Simulation summary

| Compound | Symmetry | System | Theory | Remark | Surface energy [J/m²] |
|---|---|---|---|---|---|
| Ir2Co3 | Immm, No. 71 | (001) surface plane, d_slab = 19.4 Å | BLYP | doubtful: it includes the strain energy of another functional's geometry | 2.23 |